Calculated properties

formula & space group & system & functional & remark & result & measured \\
\hline
BaLaCuS3 & Pnma & - & r2SCAN+rVV10 & - & one-dimensional rms displacement of Ba atoms at 0 K 0.039 angstrom; one-dimensional rms displacement of La atoms at 0 K 0.036 angstrom; one-dimensional rms displacement of Cu atoms at 0 K 0.053 angstrom; one-dimensional rms displacement of S atoms at 0 K 0.052 angstrom & - \\
CaNiF5 & C2/c & - & r2SCAN+U & - & V/N 14 Å3/atom & - \\
monoclinic BaPdSe$_{2}$O$_{6}$ & C2/c & electrons & HSE06 + spin-orbit coupling & - & Seebeck coefficient at 900 K and a carrier concentration of 1e+18 cm⁻³ -792 μV/K; Seebeck coefficient at 900 K and a carrier concentration of 1e+19 cm⁻³ -594 μV/K; Seebeck coefficient at 900 K and a carrier concentration of 1e+20 cm⁻³ -395 μV/K; Seebeck coefficient at 900 K and a carrier concentration of 1e+21 cm⁻³ -191 μV/K & - \\
Mg14CdZnO16 & P4/mmm & - & r2SCAN meta-GGA & - & ε$_{inf}$ 3.23; ionic dielectric constant 8.47; refractive index n 1.80; birefringence δ 0.016; reflectivity below the band gap 0.081; electronic polarizability 31.3 Å³ per formula unit & - \\
ErCo2B2 & I4/mmm & - & r2SCAN meta-GGA & - & electron-phonon coupling strength 0.25; relative contribution of the three lowest phonon branches to λ 25 %; SC transition temperature with 4f magnetism ignored 0.00 K; SC transition temperature including gap anisotropy in the absence of 4f moments 0.00 K; phonon-enhanced Sommerfeld coefficient 4.3 mJ/(K² mol of formula units); total density of states at E$_{F}$ (spin up + spin down) 0.30 per eV per atom & - \\
Ag4Hg3Sn2Se9 & P1 & electrons & HSE06 + spin-orbit coupling & - & Seebeck coefficient at 300 K and a carrier concentration of 1e+18 cm⁻³ -257 μV/K; Seebeck coefficient at 300 K and a carrier concentration of 1e+19 cm⁻³ -99 μV/K; Seebeck coefficient at 300 K and a carrier concentration of 1e+20 cm⁻³ -27 μV/K & - \\
monoclinic Be$_{2}$La$_{2}$O$_{5}$ & C2/c & at 300 K & r2SCAN meta-GGA & - & lattice thermal conductivity (k$_{L}$) 2.7 W/mK; isotopically pure lattice thermal conductivity 2.7 W/mK; lattice thermal conductivity at a grain size of 100 nm 2.5 W/mK; lattice thermal diffusivity 1.1 mm²/s; isochoric heat capacity Cv 2.59 MJ/(m³ K); anharmonic phonon linewidth as a percentage of phonon frequency (weighted by heat capacity) 3.5 & thermal conductivity = 5 W/(m K) (laser rod material) \\
B2SeS2 & I41md & at 300 K & r2SCAN meta-GGA & - & lattice thermal conductivity (k$_{L}$) 16 W/mK; isotopically pure lattice thermal conductivity 18 W/mK; lattice thermal conductivity at a grain size of 100 nm 7.4 W/mK; lattice thermal diffusivity 8.7 mm²/s; isochoric heat capacity Cv 1.88 MJ/(m³ K); anharmonic phonon linewidth as a percentage of phonon frequency (weighted by heat capacity) 0.56 & - \\
WTeSe & C2/m & at 600 K & r2SCAN+rVV10 & metallic, and in good metals electrons carry most of the heat; the lattice part leaves out scattering by electrons, so may be too high & lattice thermal conductivity (k$_{L}$) 4.6 W/mK; isotopically pure lattice thermal conductivity 4.6 W/mK; lattice thermal conductivity at a grain size of 100 nm 3.3 W/mK; lattice thermal diffusivity 2.7 mm²/s; isochoric heat capacity Cv 1.71 MJ/(m³ K); anharmonic phonon linewidth as a percentage of phonon frequency (weighted by heat capacity) 1.4 & - \\
monoclinic ordered TiGe$_{0.25}$Si$_{0.75}$ & P2$_{1}$/m & at 600 K & r2SCAN meta-GGA & metallic, and in good metals electrons carry most of the heat; by r2SCAN, their part is 29 W/(m K) at 300 K; the lattice part leaves out scattering by electrons, so may be too high & lattice thermal conductivity (k$_{L}$) 8.5 W/mK; isotopically pure lattice thermal conductivity 8.8 W/mK; lattice thermal conductivity at a grain size of 100 nm 5.9 W/mK; lattice thermal diffusivity 3.2 mm²/s; isochoric heat capacity Cv 2.65 MJ/(m³ K); anharmonic phonon linewidth as a percentage of phonon frequency (weighted by heat capacity) 1.0 & - \\
ceria (CeO$_{2}$) & Fm-3m & at 600 K & r2SCAN meta-GGA & - & lattice thermal conductivity (k$_{L}$) 6.9 W/mK; isotopically pure lattice thermal conductivity 6.9 W/mK; lattice thermal conductivity at a grain size of 100 nm 6.0 W/mK; lattice thermal diffusivity 2.3 mm²/s; isochoric heat capacity Cv 2.94 MJ/(m³ K); anharmonic phonon linewidth as a percentage of phonon frequency (weighted by heat capacity) 5.0 & - \\
rhombohedral YOCl & R-3m & at 600 K & r2SCAN+rVV10 & - & v$_{median}$ of heat carriers along the axis of smallest κ 1.8 km/s; median relaxation time τ of the heat carriers in the most thermally resistive direction 31 ps & - \\
orthorhombic SnSr & Cmcm & - & PBEsol + spin-orbit coupling & - & maximum phonon energy 19 meV & - \\
tetragonal Be$_{2}$Y$_{2}$GeO$_{7}$ & P-42$_{1}$m & electrons & r2SCAN + spin-orbit coupling & - & peak thermoelectric power factor per relaxation time at 300 K 3.0 ×10¹⁰ W/(m K² s); peak thermoelectric power factor per relaxation time at 600 K 7.8 ×10¹⁰ W/(m K² s); peak thermoelectric power factor per relaxation time at 900 K 13 ×10¹⁰ W/(m K² s) & - \\
orthorhombic Li$_{2}$O$_{2}$ & Pnma & at 300 K & r2SCAN meta-GGA & - & cutoff frequency for 50% of the phonon heat transport in 100 nm grains 148 cm^-1; cutoff frequency for 90% of the phonon heat transport in 100 nm grains 278 cm^-1 & - \\
AgV3O8 & P21/m & holes & HSE06 + spin-orbit coupling & The holes are so heavy that they may hop rather than move in bands, which the calculation assumes & peak thermoelectric power factor per relaxation time at 300 K 10 ×10¹⁰ W/(m K² s); peak thermoelectric power factor per relaxation time at 600 K 10 ×10¹⁰ W/(m K² s); peak thermoelectric power factor per relaxation time at 900 K 9.0 ×10¹⁰ W/(m K² s) & - \\